Calculated properties

Mn₅O₈ (manganese oxide) [C2/m] by r2SCAN+U (remark: without LO-TO splitting) => highest phonon wavenumber at q = 0 (without LO–TO splitting) 694 1/cm
CeMgNi4 [F-43m] by DFT-r2SCAN => √⟨u²⟩ per Cartesian component for Ce at 298 K 0.080 Å, √⟨u²⟩ per Cartesian component for Mg at 298 K 0.097 Å, √⟨u²⟩ per Cartesian component for Ni at 298 K 0.082 Å
Ag₃SnP₇ (silver tin phosphide) [P2₁/m], at 600 kelvin by DFT-r2SCAN => upper cut-off frequency enclosing 50% of the integrated spectral thermal conductivity κ(ω) 33 1/cm, upper cut-off frequency enclosing 90% of the integrated spectral thermal conductivity κ(ω) 88 1/cm
InGeSe₃ [P3̄1m] by HSE06+SOC => intrinsic a-axis thermopower at 900 K -633 μV K⁻¹, intrinsic c-axis thermopower at 900 K -262 μV K⁻¹
Rb₂CuRhCl₆ (rubidium copper rhodium chloride) [Fm3̄m] by DFT-r2SCAN => averaged Rb self-IFC 28 N/m, averaged Cu self-IFC 30 N/m, averaged Rh self-IFC 228 N/m, averaged Cl self-IFC 60 N/m
Ba₂ZnBiAs (barium zinc bismuth arsenide) [P2₁/m] by HSE06+SOC => intrinsic electron or hole concentration at 300 K 1.5e+14 per cm³, intrinsic electron or hole concentration at 600 K 1.5e+17 per cm³, intrinsic electron or hole concentration at 900 K 2.1e+18 per cm³
KBa2P5O15 [Pc] by DFT-r2SCAN (remark: signs depend on the cell's orientation) => electrooptic constant r11 -0.87 pm/V, electrooptic constant r13 -0.62 pm/V, electrooptic constant r23 -0.49 pm/V, electrooptic constant r53 0.47 pm/V, electrooptic constant r33 0.47 pm/V, electrooptic constant r42 -0.38 pm/V
Ca-Ga-Sn compound CaGaSn [P6₃/mmc] by PBEsol+SOC => electron-phonon coupling strength 0.14, partial λ of the lowest three phonon branches relative to λ_tot 19 %, superconducting Tc 0.00 K, superconducting critical temperature Tc (anisotropic calculation) 0.00 K, Sommerfeld constant γ including the electron-phonon factor (1 + λ) 1.2 mJ/(K² mol of formula units), density of states at the Fermi level for both spins 0.15 per eV per atom
AuSiF₆ [P1̄], at 300 kelvin by r2SCAN+rVV10 => frequency at which the normalised accumulated lattice thermal conductivity for 100 nm crystallites reaches 50% 51 1/cm, frequency at which the normalised accumulated lattice thermal conductivity for 100 nm crystallites reaches 90% 449 1/cm
Mg₂MnO₄ (magnesium manganese oxide) [P4₁22] by r2SCAN+U => F_vib(50 K) 79 meV per atom, F_vib(100 K) 78 meV per atom, F_vib(200 K) 74 meV per atom, F_vib(298 K) 63 meV per atom, F_vib(600 K) -3 meV per atom, F_vib(1000 K) -145 meV per atom
Ni₃Li₂AsO₈ [R3̄], at 300 kelvin by r2SCAN+U => κL 23 W/m-K, κ_lat without phonon-isotope scattering 23 W/m-K, lattice thermal conductivity κL for 100 nm grains 12 W/m-K, lattice thermal diffusivity 7.4 mm²/s, isochoric heat capacity per unit volume 3.04 MJ/(m³ K), heat-capacity-weighted anharmonic linewidth-to-frequency ratio in percent 0.69
yttrium oxide nitrate [Pcca] by r2SCAN+rVV10 and r2SCAN => strongest IR peak position 1596 1/cm, integrated molar absorption coefficient of the strongest IR band 983 km/mol, sum of infrared (IR) band intensities 4143 km/mol, highest polar LO phonon frequency 1665 1/cm
ditantalum silicide [I4/mcm] by DFT-r2SCAN => thermal pressure coefficient along the a axis at 300 K 3.9 MPa/K, thermal pressure coefficient along the b axis at 300 K 3.9 MPa/K, ∂Pc/∂T at constant strain at 300 K 3.6 MPa/K
Cs₂CoO₃ (cesium cobalt oxide) [Cmce] by r2SCAN+U and HSE06 => highest polar LO phonon frequency 726 1/cm
titanite-type CaGe₂O₅ [C2/c], hole carriers by HSE06+SOC => thermopower at 600 K for a doping level of 1e+18 cm⁻³ 783 μV K⁻¹, thermopower at 600 K for a doping level of 1e+19 cm⁻³ 585 μV K⁻¹, thermopower at 600 K for a doping level of 1e+20 cm⁻³ 387 μV K⁻¹, thermopower at 600 K for a doping level of 1e+21 cm⁻³ 190 μV K⁻¹
nickel metasilicate [C2/c], at 600 kelvin by r2SCAN+U => κL 3.1 W/m-K, κ_lat without phonon-isotope scattering 3.1 W/m-K, lattice thermal conductivity κL for 100 nm grains 2.7 W/m-K, lattice thermal diffusivity 0.92 mm²/s, isochoric heat capacity per unit volume 3.38 MJ/(m³ K), heat-capacity-weighted anharmonic linewidth-to-frequency ratio in percent 4.0
CuAuAl₂Te₄ (copper gold aluminum telluride) [I4̄], hole carriers by r2SCAN+SOC => thermopower at 900 K for a doping level of 1e+18 cm⁻³ 642 μV K⁻¹, thermopower at 900 K for a doping level of 1e+19 cm⁻³ 447 μV K⁻¹, thermopower at 900 K for a doping level of 1e+20 cm⁻³ 259 μV K⁻¹, thermopower at 900 K for a doping level of 1e+21 cm⁻³ 117 μV K⁻¹
Bi₂HoO₄Br [P4/mmm] by DFT-r2SCAN => low-frequency dielectric constant 23.4
PdHgP₂O₇ [C2/c] by r2SCAN+SOC (remark: The undoped crystal's own electrons and holes change the coefficient by 10 μV/K or more up to 10¹⁸ per cm³ at 900 K, and the second set's often at heavier doping and lower temperature too. Those values hang on the gap, and on giving electrons and holes the same relaxation time. r2SCAN usually makes a gap too narrow. HSE06 gives these bands a gap of 3.38 eV; The holes are so heavy that they may hop rather than move in bands, which the calculation assumes) => S (undoped, 900 K) -639 μV K⁻¹
Sr-Mg-In compound Sr₃Mg₆In₅ [Immm] by DFT-r2SCAN => resistivity temperature coefficient α at 300 K 0.35 % per K, electrical resistivity at 77 K 9.8 μΩ cm, 300 K resistivity of a 8 nm line along the most conductive of the three axes 57 μΩ cm, current-weighted electron mean free path at 300 K 5.4 nm, τ_Drude (300 K) 8.3 fs, Wiedemann–Franz electronic thermal conductivity at 300 K 15 W/m-K
alpha-WLa₂O₆ by DFT-r2SCAN => La a-axis RMS displacement at 298 K 0.074 Å, La rms displacement from equilibrium along b, ⟨u_b²⟩^(1/2), at 298 K 0.085 Å, square root of the c-axis mean-square displacement (MSD) of La at 298 K 0.080 Å, W a-axis RMS displacement at 298 K 0.066 Å, W rms displacement from equilibrium along b, ⟨u_b²⟩^(1/2), at 298 K 0.072 Å, square root of the c-axis mean-square displacement (MSD) of W at 298 K 0.064 Å
ordered Ga₀.₅Al₀.₅N [Pmc2₁], 2p core orbital of gallium, reference: gallium, in space group 64 by DFT-r2SCAN => binding energy below the valence band edge 1115.36 eV, BE shift -1.04 eV, initial-state component of the XPS chemical shift -2.62 eV, BE shift due to core-hole screening 1.57 eV
barium copper tin selenide [Ama2] by r2SCAN+rVV10 => F_vib(50 K) 22 meV per atom, F_vib(100 K) 16 meV per atom, F_vib(200 K) -10 meV per atom, F_vib(298 K) -47 meV per atom, F_vib(600 K) -205 meV per atom, F_vib(1000 K) -474 meV per atom
1T-TiS2 [P-3m1], electrons by HSE06+SOC => thermopower at 300 K for a doping level of 1e+18 cm⁻³ -576 μV K⁻¹, thermopower at 300 K for a doping level of 1e+19 cm⁻³ -379 μV K⁻¹, thermopower at 300 K for a doping level of 1e+20 cm⁻³ -193 μV K⁻¹, thermopower at 300 K for a doping level of 1e+21 cm⁻³ -68 μV K⁻¹